First-principles data

Within optB88-vdW//r2SCAN+rVV10, the reaction [C4H9S]* + Hf(NMe2)4 → NMe2* + [C4H9S]Hf(NMe2)3 (Hf(NMe2)4 = tetrakis(dimethylamido)hafnium) at a full inhibitor layer of butanethiol (bound by BuSH → C4H9S* + H*; 0.7 per nm²) on dried a-SiO₂ with strained, exposed Si sites and 1.4 free OH/nm² (1.45 nm² of surface per supercell) (remark: not checked against measurements; one patch of a glass that a learned potential made; the slab has a lower form) is found to have a reaction energy (from the separated reactants to the adsorbed products) of -1.22 eV. As on In's site in zinc-blende InSb (F-43m) was studied in r2SCAN+rVV10, where its distance from the As atom to its nearest neighbour, Sb (charge +2) equals 2.74 Å and its displacement of the As atom from the lattice site (charge +2) equals 0.00 Å. Within RPA@PBEsol//r2SCAN+rVV10, pyridine adsorbed on hydroxylated anatase TiO2(001), with 4.7 terminal OH per nm² (undissociated, 0.78 molecules/nm²) (remark: not checked against measurements; the real surface's reconstruction is left out) is found to have an adsorption energy (negative if bound) of -0.95 eV. An O atom (neighbours Ga at 1.82 Å (which has 3 O), Zn at 2.05 Å (4 O), Zn at 2.15 Å (4 O), In at 2.53 Å (5 O); 2.06 Å from the defect) at an O vacancy (charge +1; the missing O was bonded to 2 Ga and 1 Zn; nearest metals Ga at 1.6 Å, Ga at 1.8 Å, Zn at 2.0 Å, Zn at 3.1 Å and Ga at 3.7 Å) in underdense amorphous InGaZnO₄ of density 5.24 g/cm³ was studied in r2SCAN (remark: not checked against measurements; a learned potential made the glass; this form is never the stable one in HSE06), where its isotropic ¹⁷O hyperfine coupling equals -37.3 MHz, its principal ¹⁷O hyperfine value (smallest in size) equals -21.2 MHz, its principal ¹⁷O hyperfine value (middle in size) equals -21.3 MHz and its principal ¹⁷O hyperfine value (largest in size) equals -69.5 MHz. The reaction Al(Me2amd)2* + H(Me2amd)(g) → Al(Me2amd)3* + H* (on O) (Me2amd = N,N'-dimethylacetamidinate) at a top Al atom (originally bonded to 3 O) on Al₂O₃(0001) (α phase, bare surface) (periodic surface cell, 1.37 nm² in area) was studied in ωB97M-V//r2SCAN+rVV10 (remark: not checked against measurements; a state may be metastable), where its reaction energy of the ligand's uptake equals -0.06 eV. Within r2SCAN-D4//PBE0-D3(BJ), the gas-phase reaction W(CO)5(PMe3) → W(CO)4(PMe3) + CO (remark: this method missed its lab check) is found to have a bond dissociation enthalpy at 298 K of 207.4 kJ/mol. Within ωB97M-V/C-PCM//B3LYP-D4, the aqueous cleavage of the Si-O bond of Si(OSiH3)2(OH)-OSiH3 (a cluster model of SiO2) by F⁻ with NH4⁺ (3 further explicit waters, etchant at 1 mol/L, its parts already together, associative path) (remark: this method missed its lab check; the change with temperature is unreliable) is found to have a log10 of the Eyring rate per bond in s⁻¹ (80 °C, 1 mol/L of preassociated etchant) of 0.9. The reaction O-H* + HfCp(OMe)3 → O-Hf(C5H5)(OMe)2* + MeOH (HfCp(OMe)3 = (cyclopentadienyl)trimethoxohafnium) on β-Si₃N₄(0001) with 6.0 OH/nm² and 6.0 NH/nm² (1.50 nm² of surface per supercell) was studied in r2SCAN+rVV10 (remark: the slab has a lower form), where its H-O distance at the transition state (a bond that the reaction forms) equals 1.23 Å, its Hf-O distance at the transition state (a bond that the reaction forms) equals 2.21 Å, its O-H distance at the transition state (a bond that the reaction breaks) equals 1.17 Å, its Hf-O distance at the transition state (a bond that the reaction breaks) equals 2.14 Å, its lower bound on the transition state's imaginary frequency equals 684 cm-1 and its zero-point correction to the transition-state energy (relative to the separated reactants) equals -0.03 eV. Within r2SCAN, diffusion of the Al self-interstitial along the Σ9 (221)[1-10] symmetric tilt grain boundary in CsCl-type RuAl (remark: not checked against measurements; a path might leave an antisite behind; may depend on the cell's width) is found to have a migration barrier (along [1-10]) of 2.71 eV. the gas-phase oxidative addition of SiH₄ to Rh(CH₂CHCH₂)(CO) to form RhH(CH₂CHCH₂)(SiH₃)(CO) was studied in collision theory for hard spheres 5 Å across (remark: not checked against measurements; no saddle was found, and the real rate may be far lower; may be far slower at low pressure), where its log10 of an upper bound on the rate constant in cm³ molecule⁻¹ s⁻¹ (100 °C, high-pressure limit) equals -9.4, its log10 of an upper bound on the rate constant in cm³ molecule⁻¹ s⁻¹ (200 °C, high-pressure limit) equals -9.3, its log10 of an upper bound on the rate constant in cm³ molecule⁻¹ s⁻¹ (300 °C, high-pressure limit) equals -9.3 and its log10 of an upper bound on the rate constant in cm³ molecule⁻¹ s⁻¹ (400 °C, high-pressure limit) equals -9.2. Within B3LYP-D4/C-PCM with no outer waters, aqueous [AuCl2(OH)(H2O)] (square planar, singlet) is found to have a O-H bond length of the most positive H of 0.977 Å, a zero-point energy of 108.2 kJ/mol and a coordination number of Au of 4. An O interstitial (Oᵢ) in bixbyite Y₂O₃ (charge +1, spin 1/2, about C1 symmetry, nucleus: O with 4 Y at 2.26 to 2.35 Å, 2.85 Å from the atom with the most spin) was studied in r2SCAN on HSE06 geometries (remark: in a test radical the isotropic part was over 25% off the all-electron value), where its isotropic ¹⁷O hyperfine coupling a equals -7.10 MHz and its axial ¹⁷O hyperfine coupling b (A∥ = a + 2b) equals -7.50 MHz. Within r2SCAN, hydrogen trapped by the zirconium vacancy in ZrSi₂ (#63) (H coordinated by 1 Si and 1 Zr) (remark: not checked against measurements) is found to have a binding energy of interstitial H to the vacancy (positive if they attract, without zero-point energy) of 0.49 eV. the gas-phase DI process e⁻ + P(OH)₂ → 2e⁻ + P(OH)⁺ + OH was studied in r2SCAN-D4//ωB97X-D3(BJ) (remark: not checked against measurements), where its thermochemical threshold energy at 0 K equals 12.56 eV. interstitial chlorine just below the silicon-terminated (111) surface of CoSi₂ (Cl: 2.0 at./nm², strongest-binding site ≤ 2.58 Å deep) was studied in rev-vdW-DF2 (remark: metastable, as a structure with a displaced host atom lies over 1 eV lower), where its vibrational frequency of Cl in the fixed host (lowest of three modes) equals 204 cm⁻¹, its vibrational frequency of Cl in the fixed host (middle of three modes) equals 321 cm⁻¹ and its vibrational frequency of Cl in the fixed host (highest of three modes) equals 375 cm⁻¹. The reaction Zn(hfac)* + F* + Hhfac(g) → Zn(hfac)2* + HF(g) at the added Zn atom (originally bonded to 5 F) on ZnF₂(110) plus one ZnF₂ unit (periodic surface cell, 1.65 nm² in area) was studied in ωB97M-V//r2SCAN+rVV10 (remark: not checked against measurements), where its reaction energy of the ligand's uptake equals -0.58 eV. Within HSE06 (partly with r2SCAN force constants) + T-matrix and Boltzmann transport, Sb on C's site in 4H-SiC (P63mc) (4H polytype, hexagonal (h) C site, charge +1, no free-carrier scattering, 1e20 defects/cm³, averaged over directions) (remark: the same calculation in r2SCAN missed its lab check on dopants that give free carriers; the defect's scattering is probably a little low; from a small supercell, whose images affect the defect strongly) is found to have a reduction of the lattice thermal conductivity at 300 K of 68 % and an added thermal resistivity at 300 K of 4.5 m K/kW. Within HSE06, W₂NiB₂ (#71) (crystal structure from r²SCAN, cell edges a, b, c in order of increasing length) is found to have a ballistic conductance per area (across the (111) plane) of 0.396 ×10¹⁵ S/m². Within ωB97M-V//r2SCAN+rVV10, the reaction La* + 3 Cl* + 2 CO(g) → La vacancy + LaCl3(CO)2(g) at a top La atom (originally bonded to 8 Cl) on LaCl3(10-10) (1.96 nm² cell) (remark: not checked against measurements) is found to have an overall reaction energy per atom removed of 4.55 eV. Within B3LYP-D4/C-PCM with no outer waters, Si(C₆H₅O₇)(OH)₃²⁻ (aq) (trigonal bipyramidal, singlet, ligand bound by 1 alcohol O and 1 carboxyl O, protonated at carboxyl O; ligand, in any protonation state: citrate) is found to have a O-H bond length of the most positive H of 0.968 Å, a zero-point energy of 428.1 kJ/mol and a coordination number of Si of 5. Within collision theory for hard spheres 5 Å across, GaF₃ + SiH₃N(CH₃)₂ → Ga(N(CH₃)₂)F₂ + SiH₃F (ligand exchange, gas phase) (remark: not checked against measurements; no saddle was found, and the real rate may be far lower) is found to have a log10 of an upper bound on the rate constant in cm³ molecule⁻¹ s⁻¹ (100 °C, high-pressure limit) of -9.5, a log10 of an upper bound on the rate constant in cm³ molecule⁻¹ s⁻¹ (200 °C, high-pressure limit) of -9.4, a log10 of an upper bound on the rate constant in cm³ molecule⁻¹ s⁻¹ (300 °C, high-pressure limit) of -9.4 and a log10 of an upper bound on the rate constant in cm³ molecule⁻¹ s⁻¹ (400 °C, high-pressure limit) of -9.4. Within transition-state theory on ωB97M(2)//PBE0-D3(BJ), the gas-phase reaction SbH2(nPr) → SbH3 + propene (remark: not checked against measurements) is found to have a log10 of the high-pressure rate constant in s⁻¹ (200 °C) of -14.7, a log10 of the high-pressure rate constant in s⁻¹ (300 °C) of -9.7 and a log10 of the high-pressure rate constant in s⁻¹ (400 °C) of -6.2. Within dielectric-dependent range-separated hybrid r2SCAN, CN on S's site in free-standing monolayer 2H-MoS2 is found to have a most stable charge with Fermi level in mid gap of 0.00 e, a highest stable charge of 1 e and a lowest stable charge of -1 e. gaseous MoH2Cl2⁺ (quartet, rearranged, cation of: dichlorodihydridomolybdenum) was studied in PBE0-D3(BJ)//ωB97X-D3(BJ) (remark: a ground state's spin is unsure), where its electronic energy of the doublet relative to the quartet equals 0.13 eV. Within r2SCAN+rVV10, perovskite SrTiO₃ with 1 La and 1 Li both substituting for Sr per 8 formula units (lowest arrangement found, stress-free, space group Amm2) (remark: not checked against measurements) is found to have a share of O in the valence band edge of 0.98 and a share of Ti in the conduction band edge of 0.94. Within r2SCAN+rVV10, wurtzite GaN co-doped with Zn (4.17% of cation sites) and Hf (4.17% of cation sites) (stress-free, Ga₄₄Zn₂Hf₂N₄₈ SQS supercell, one configuration) is found to have a mean Bader charge of Ga of 1.66 e, a mean Bader charge of Zn of 1.11 e, a mean Bader charge of Hf of 2.34 e and a mean Bader charge of N of -1.67 e. the MoF₅ + SiH₃ → MoF₄ + SiH₃F reaction with all species adsorbed on Si-terminated Mo₃Si(110) was studied in harmonic transition-state theory on rev-vdW-DF2 (remark: this method missed its lab check on barriers; a bond is so stretched that an adsorbate may be little more than its pieces), where its log10 of the backward rate constant in s⁻¹ (300 °C, per site at unit coverages) equals -0.9. Within transition-state theory on r2SCAN-D4//PBE0-D3(BJ), the gas-phase reaction Sn(NEtMe)4 + HF → SnF(NEtMe)3 + HNEtMe (remark: not checked against measurements; the reactants first form a complex; the barrier from the reactants' complex may be much higher; at the collision or kT/h limit) is found to have a log10 of the rate per molecule in s⁻¹ under 100 Pa of the co-reactant (300 °C) of 6.9. The substitutional Si-P pair (both on Cu sites) in Cu (#225) (3.70 Å pair in a 108-site cell, parent sites 3.57 Å apart, 4 host atoms common to both first shells) was studied in r2SCAN, where its change in the relaxation volume on pairing equals 0.0 Å³, its largest displacement of a host atom equals 0.03 Å, its Bader charge of Si equals 0.09 e, its shortest Si-Cu distance equals 2.50 Å, its displacement of Si off the lattice site equals 0.05 Å and its Bader charge of P equals -0.57 e. Within LAK on r2SCAN geometries, an O atom (bonded to 3 In and 1 Zn at 2.08 to 2.21 Å) in amorphous In-Ga-Zn oxide (In:Ga:Zn = 10:1:1) (defect-free, quenched sample 2) (remark: such values missed their lab check; a learned potential made the glass) is found to have a quadrupole coupling C_Q of ¹⁷O of 2.63 MHz. HfCl₄ on fluorinated cubic bixbyite In₂O₃(111) at 10.1 F nm⁻² (undissociated, 0.56 molecules/nm²) was studied in r2SCAN+rVV10 (remark: one of several forms of this termination; a bond of the surface opens), where its deformation energy of the surface equals 2.58 eV, its deformation energy of the adsorbate equals 1.62 eV, its interaction energy of the deformed adsorbate and surface equals -6.73 eV, its nonlocal dispersion term of the adsorption energy equals -0.54 eV, its zero-point energy change on adsorption equals 0.02 eV and its highest harmonic wavenumber of the adsorbate equals 377 cm-1. gaseous SnHI3 (name: hydridotriiodotin) was studied in ωB97M-V//ωB97X-D3(BJ) (remark: not checked against measurements), where its vertical ionization energy equals 9.64 eV, its adiabatic ionization energy equals 9.17 eV and its adiabatic electron affinity equals 2.26 eV.